First-principles data

Task: estimate the DD-PBE0 on HSE06 geometries result for a Hf substitutional on Al (HfAl) in theta-aluminum(III) oxide (space group C2/m) (charge 0, spin 1/2, on the Al site with 6 O at a mean 1.93 Å, about Cs symmetry, nucleus: Al with 6 O at 1.81 to 1.99 Å, 3.05 Å from the atom with the most spin, mean of 2 alike).
Answer: ²⁷Al quadrupolar coupling constant -5.01 MHz and atomic spin population (Voronoi partitioning) 0.010 electrons

Task: estimate the DD-PBE0 on HSE06 geometries result for the Sc-vacancy pair (ScAl–VAl) in aluminium nitride (charge -1, spin 1, about Cs symmetry, nucleus: Al with 4 N at 1.87 to 1.89 Å, 1.89 Å from the atom with the most spin, mean of 2 alike).
Answer: ²⁷Al quadrupolar coupling constant 3.71 MHz and atomic spin population (Voronoi partitioning) 0.004 electrons